Calculated properties

crystal & space group & functional & computed VBM–CBM gap [eV] & lab value \\
\hline
Zn3CoFe8O16 & P-4m2 & HSE06 & 2.07 & - \\
Sc$_5$NS$_4$ & I4/mmm & HSE06 & 0.00 & - \\
Yb2S3 & R-3c & HSE06 & 2.07 & Yb2S3 (cubic): band gap = 2.38 eV \\
Mg3Si4O10(O2) & Cc & HSE06 & 5.52 & - \\
CsLiMgS2 & C2/m & HSE06 & 4.30 & - \\
C$_7$H$_6$N$_2$S$_2$ & P2$_1$/c & HSE06 & 3.50 & - \\
NbVW$_2$S$_8$ & Pmm2 & HSE06 & 0.00 & - \\
BaSrMgAsP & Cmc2$_1$ & HSE06 & 1.56 & - \\